Calculated properties

1. AlGaTe2 (P4/mmm): HISS (remark: doubtful) ΔH<sub>mix</sub> relative to GaTe (Fm-3m) and AlTe (Fm-3m) -19.88 meV/atom